Q: What does r2SCAN+rVV10 give for a Cl atom (bonded to Ta, and to Ni of the surface; Cl-Ta 2.39 Å, Cl-surface Ni 2.26 Å) of intact adsorbed TaCl5 on bare NiSi(010), in the setting Pnma, whose b is the shortest axis (coverage 0.89 per nm²) (remark: the thin slab distorts; the surface is metastable, as it has a lower form; at best metastable, as a reacted form is lower)?
A: The height above the topmost non-hydrogen atom of the adsorbate-free surface is 2.6 Å.

Q: What does r2SCAN+rVV10 give for rutile-structured TiO2 ((110) film clamped to the lattice of MoO2, space group Imma) (remark: not checked against measurements)?
A: The strain-induced energy change ΔE from the zero-stress state is 175.4 meV per formula unit, the avg. in-plane stress (tensile +, compressive −) is -8.7 GPa, the in-plane epitaxial strain applied through basal lattice constant a (positive for tension) is 5.76 % and the in-plane epitaxial strain applied through c (positive for tension) is -5.76 %.

Q: What does r2SCAN give for a Ga atom (bonded to 4 O; 3.38 Å from the defect) at interstitial H (charge -1; as H on metal; nearest metals Zn at 1.7 Å, In at 2.0 Å, Zn at 2.1 Å, Ga at 2.7 Å and Ga at 3.4 Å) in amorphous InGaZnO4 generated with a cooling rate of 270 K/ps (remark: such values missed their lab check; a learned potential made the glass; usually not the lowest form at this charge)?
A: The C_Q(⁷¹Ga) is 11.7 MHz and the ηQ is 0.75.

Task: estimate the RPBE//rev-vdW-DF2 result for the surface step NH3* + F* ⟶ NH2* + HF* on Al3Ti(110) terminated by Al (remark: a lower minimum lies just before the saddle).
Answer: ETS − EIS, with the reactants adsorbed separately as the initial state 1.39 eV

Q: What does PBEsol + defect scattering theory give for interstitial Si in Ta2Si in I4/mcm (remark: not checked against measurements; a host atom left its site as it relaxed; spin-orbit coupling would change it)?
A: The isotropic average of the dilute-limit defect resistivity per at.% is 36.9 μΩ cm per at.%.

Q: What does HSE06 give for a substitutional nitrogen impurity (N_O) in an amorphous oxide of In and Ga in the atomic ratio 1:5 (in place of an O atom that had two Ga neighbors at 1.83 and 1.85 Å and one In neighbor at 2.13 Å) (remark: a learned potential made the glass; not checked against measurements, and a related check on crystals missed; one site in one model)?
A: The O vacancy filling energy relative to ½N2 (q = 0 empty, q = -1 filled, EF at the CBM, negative if exothermic) is -0.56 eV and the O vacancy filling energy relative to ½N2 (q = +2 empty, q = -1 filled, EF at the CBM, negative if exothermic) is -2.74 eV.

Q: What does HISS give for cobalt in an interstitial position (Co_i) in m-hafnia (spin magnetic moments of 1 and 0 μB in charge states -2 and -3, respectively) (remark: one charge is never the lowest (negative U); may be a broken-symmetry spin state; such values missed their lab check)?
A: The Franck-Condon photoionization energy for electron release from charge -3 is 1.20 eV.

Q: What does HSE06 give for an O vacancy near the interface of monoclinic HfO2(001) on amorphous SiO2 (6.2 Å into the amorphous SiO2 from interface 2, at a site bonded to 2 Si) (remark: one site in one model; includes a wider rearrangement of the stack; not converged with the cell's size; this method missed its lab check)?
A: The effective electron correlation energy, U_eff, of the defect in charge state +1 is -1.09 eV.

Q: What does r2SCAN give for a Ga atom (neighbours O at 1.82, 1.83, 1.87 and 1.88 Å; nearest metal Ga at 2.99 Å; 4.13 Å from the defect) at an O vacancy holding one H (charge 0; as H on metal; the missing O was bonded to 3 Ga; nearest metals Ga at 1.2 Å, Ga at 1.8 Å, Ga at 2.5 Å, Ga at 3.1 Å and Ga at 3.2 Å) in Ga2O3 in the amorphous phase (remark: a learned potential made the glass; this form is never the stable one in HSE06)?
A: The s-orbital spin population in the atom's PAW sphere is 0.002 electrons, the spin-up minus spin-down p occupancy of the atom's PAW sphere is 0.002 electrons and the atomic d spin population ρd within the PAW radius is 0.001 electrons.

Q: What does r2SCAN+rVV10 give for Pca2₁ Hf0.5Zr0.5O2 with 3.12% Ba on cation sites, compensated by vacancies on 1.56% of O sites ((001) film, equibiaxial strain -2%, one SQS realization, cell contents Zr16Hf15BaO63)?
A: The unit-cell volume per cation site is 32.93 Å3, the mean anion polar displacement (fluorite reference) is 0.307 Å and the mean in-plane stress (tensile positive) is -9.3 GPa.

Q: What does B3LYP-D4/C-PCM with no outer waters give for the aqueous [CeBr(H2O)8]²⁺ ion (tricapped trigonal prismatic, doublet)?
A: The Ce–Br bond distance is 3.121 Å, the d_min(Ce–OH2) is 2.582 Å and the longest Ce–OH2 bond length is 2.621 Å.

Task: estimate the PBE0-D3(BJ)//ωB97X-D3(BJ) result for the gas-phase EI fragmentation ScCl2Br + e⁻ → [ScCl2]⁺ + Br + 2e⁻ (remark: not checked against measurements).
Answer: thermodynamic threshold energy at 0 K 11.56 eV

Task: estimate the HSE06 result for fluorine replacing oxygen (F_O) in rutile germania in P42/mnm (in the q = +1 charge state).
Answer: smallest eigenvalue of the on-site force-constant matrix of F 5.5 eV/Å², on-site IFC of F (intermediate axis) 8.7 eV/Å² and on-site IFC of F (stiffest axis) 13.9 eV/Å²

Task: estimate the ωB97M-V/SMD//B3LYP-D4 result for aqueous-phase Si–H scission of SiH3-H by the OH⁻ ion (3 extra explicit H2O, [etchant] = 1 M, associative alternative to the lowest pathway found) (remark: this method missed its lab check).
Answer: Gibbs free energy barrier at 25 °C (largest rise from the reactants or any preceding minimum) 77.8 kJ/mol

Task: estimate the harmonic transition-state theory on optB88-vdW//rev-vdW-DF2 result for the elementary step SiI2OH* + * → SiI2* + OH* on tetragonal MoSi2(112) with Si termination (remark: the same calculation in rev-vdW-DF2 missed its lab check on barriers; a pose with a barely broken bond is lower; the saddle is mainly another motion than the bond's breaking).
Answer: common logarithm of the rate constant of the back reaction in s⁻¹ per site, at 300 °C and unit coverages 9.1

Task: estimate the r2SCAN-D4//ωB97X-D3(BJ) result for the gas-phase ion-pair formation e⁻ + AuMe(N2) → AuMe⁻ + N2⁺ + e⁻ (remark: not checked against measurements).
Answer: thermodynamic threshold energy at 0 K 15.64 eV